Computed values

an O vacancy near the o-Hf0.5Zr0.5O2(100)/a-Al2O3 interface (site with 2 Al, 1 Hf and 1 Zr neighbors in amorphous Al2O3, 0.1 Å away from interface 2) was studied in TASK (remark: one site in one model; a broken-symmetry spin state; the same calculation in HSE06 missed its lab check), where its transition level above valence band of orthorhombic Hf0.5Zr0.5O2 (-1/-2) equals 5.01 eV.

Within HISS, H interstitial near the o-Hf0.5Zr0.5O2(100)/a-SiO2 interface (site in a-SiO2 at 6.4 Å from interface no. 1, bound to 1 O in the +1 state and to 1 Si in the -1 state) (remark: one site in one model; a metastable level in HSE06; the H stays a proton, with its electrons on the stack's own atoms; the same calculation in HSE06 missed its lab check) is found to have a transition level above valence band of orthorhombic Hf0.5Zr0.5O2 (+1/0) of 5.52 eV.